DFT results

At the PBE0-D3(BJ) level, gaseous SnMe3(NEtMe) shows a min. d(Sn-C) (central atom–ligand) of 2.142 Å, a largest Sn-C separation between central Sn and a ligand C of 2.152 Å, a d(Sn-N), centre to ligand of 2.056 Å, an intrinsic atomic orbital (IAO) charge of the central Sn atom of 1.26 e and a q(Sn) of the central atom from Bader analysis of 1.74 e.
At the PBE0-D3(BJ) level, gaseous Sn(allyl)Me3 shows a min. d(Sn-C) (central atom–ligand) of 2.147 Å, a largest Sn-C separation between central Sn and a ligand C of 3.886 Å, an intrinsic atomic orbital (IAO) charge of the central Sn atom of 1.19 e and a q(Sn) of the central atom from Bader analysis of 1.60 e.
At the ωB97X-D3(BJ) level, gaseous SnMe3(CH2tBu) (name: trimethyl(neopentyl)tin) shows a length of the shortest bond between central Sn and ligand C of 2.137 Å, a center-to-ligand d_max(Sn–C) of 2.146 Å, a smallest C–Sn–C bond angle of 107 ° and a ∠(C–Sn–C)_max of 115 °.
At the ωB97X-D3(BJ) level, gaseous Sn(allyl)Cl3 (name: (allyl)trichlorotin) shows a length of the shortest bond between central Sn and ligand C of 2.122 Å, a center-to-ligand d_max(Sn–C) of 3.812 Å, a distance from central Sn to ligand Cl of 2.299 Å, a θ(Cl–Sn–Cl) of 107 °, a smallest Cl-Sn-allyl angle of 95 degrees and a largest Cl-Sn-allyl angle of 138 degrees.
According to ωB97X-D3(BJ), gaseous SnMe2(OMe)2⁻ (doublet, anion of: dimethoxodimethyltin) has a length of the shortest bond between central Sn and ligand C of 2.155 Å, a center-to-ligand d_max(Sn–C) of 2.179 Å, a distance from central Sn to ligand O of 2.137 Å, a θ(C–Sn–C) of 107 °, a smallest carbon–tin–oxygen angle of 91 ° and a maximum C-Sn-O angle of 95 °.
At the ωB97X-D3(BJ) level, gaseous SnMe3(SiMe3)⁻ (doublet, anion of: trimethyl(trimethylsilyl)tin) (remark: the ion is at best metastable) shows a length of the shortest bond between central Sn and ligand C of 2.199 Å, a center-to-ligand d_max(Sn–C) of 2.276 Å, a r(Sn-Si) of 2.696 Å, a smallest C–Sn–C bond angle of 95 °, a ∠(C–Sn–C)_max of 100 ° and a smallest carbon–tin–silicon angle of 96 °.
At the ωB97X-D3(BJ) level, gaseous SnMe3(OH) (name: hydroxotrimethyltin) shows a length of the shortest bond between central Sn and ligand C of 2.119 Å, a center-to-ligand d_max(Sn–C) of 2.130 Å, a r(Sn-O) of 1.982 Å, a smallest C–Sn–C bond angle of 112 °, a ∠(C–Sn–C)_max of 114 ° and a smallest carbon–tin–oxygen angle of 102 °.
At the PBE0-D3(BJ) level, gaseous SnMe3(NHEt) shows a min. d(Sn-C) (central atom–ligand) of 2.140 Å, a largest Sn-C separation between central Sn and a ligand C of 2.154 Å, a d(Sn-N), centre to ligand of 2.040 Å, an intrinsic atomic orbital (IAO) charge of the central Sn atom of 1.28 e and a q(Sn) of the central atom from Bader analysis of 1.75 e.
At the ωB97X-D3(BJ) level, gaseous SnCpCl3⁺ (doublet, cation of: trichloro(cyclopentadienyl)tin) shows a length of the shortest bond between central Sn and ligand C of 2.227 Å, a center-to-ligand d_max(Sn–C) of 3.775 Å, a distance from central Sn to ligand Cl of 2.267 Å, a smallest Cl–Sn–Cl bond angle of 113 °, a ∠(Cl–Sn–Cl)_max of 114 ° and a smallest Cl–Sn–Cp bond angle of 81 °.
At the ωB97X-D3(BJ) level, gaseous SnMe3(CH2Ph)⁻ (doublet, anion of: (benzyl)trimethyltin) (remark: the ion is at best metastable) shows a length of the shortest bond between central Sn and ligand C of 2.190 Å, a center-to-ligand d_max(Sn–C) of 2.427 Å, a smallest C–Sn–C bond angle of 93 ° and a ∠(C–Sn–C)_max of 161 °.
According to ωB97X-D3(BJ), gaseous SnMe3(Me-amd)⁻ (doublet, rearranged, anion of: (N,N'-dimethylacetamidinato)trimethyltin) (remark: the ion is at best metastable) has a d_min(Sn–C) of 2.182 Å and a d_min(Sn–N) of 2.349 Å.
According to ωB97X-D3(BJ), gaseous SnCpCl3 (name: trichloro(cyclopentadienyl)tin) has a length of the shortest bond between central Sn and ligand C of 2.136 Å, a center-to-ligand d_max(Sn–C) of 3.592 Å, a length of the shortest bond between central Sn and ligand Cl of 2.286 Å, a center-to-ligand d_max(Sn–Cl) of 2.300 Å, a θ(Cl–Sn–Cl) of 107 ° and a smallest Cl–Sn–Cp bond angle of 88 °.
According to ωB97X-D3(BJ), gaseous SnMe4⁺ (doublet, cation of: tetramethyltin) has a length of the shortest bond between central Sn and ligand C of 2.104 Å, a center-to-ligand d_max(Sn–C) of 2.533 Å, a smallest C–Sn–C bond angle of 96 ° and a ∠(C–Sn–C)_max of 119 °.
At the ωB97X-D3(BJ) level, gaseous SnMe2(tBu)⁻ (singlet, anion of: (tert-butyl)dimethyltin) shows a length of the shortest bond between central Sn and ligand C of 2.232 Å, a center-to-ligand d_max(Sn–C) of 2.268 Å, a smallest C–Sn–C bond angle of 94 ° and a ∠(C–Sn–C)_max of 96 °.
According to PBE0-D3(BJ), gaseous SnMe3(NMe2) has a min. d(Sn-C) (central atom–ligand) of 2.140 Å, a largest Sn-C separation between central Sn and a ligand C of 2.152 Å, a d(Sn-N), centre to ligand of 2.046 Å, an intrinsic atomic orbital (IAO) charge of the central Sn atom of 1.27 e and a q(Sn) of the central atom from Bader analysis of 1.74 e.
At the ωB97X-D3(BJ) level, gaseous SnMe2(OH)2⁻ (doublet, anion of: dihydroxodimethyltin) shows a length of the shortest bond between central Sn and ligand C of 2.159 Å, a center-to-ligand d_max(Sn–C) of 2.172 Å, a distance from central Sn to ligand O of 2.122 Å, a θ(C–Sn–C) of 103 °, a smallest carbon–tin–oxygen angle of 94 ° and a maximum C-Sn-O angle of 98 °.
At the ωB97X-D3(BJ) level, gaseous SnMe3(OPh)⁺ (doublet, cation of: trimethyl(phenoxo)tin) shows a length of the shortest bond between central Sn and ligand C of 2.101 Å, a center-to-ligand d_max(Sn–C) of 2.112 Å, a r(Sn-O) of 2.142 Å, a smallest C–Sn–C bond angle of 117 °, a ∠(C–Sn–C)_max of 118 ° and a smallest carbon–tin–oxygen angle of 96 °.
At the PBE0-D3(BJ) level, gaseous SnMe3(hfac) (hfac: hexafluoroacetylacetonato) shows a min. d(Sn-C) (central atom–ligand) of 2.123 Å, a largest Sn-C separation between central Sn and a ligand C of 2.140 Å, a min. d(Sn-O) (central atom–ligand) of 2.096 Å, a largest Sn-O separation between central Sn and a ligand O of 2.666 Å, an intrinsic atomic orbital (IAO) charge of the central Sn atom of 1.39 e and a q(Sn) of the central atom from Bader analysis of 1.83 e.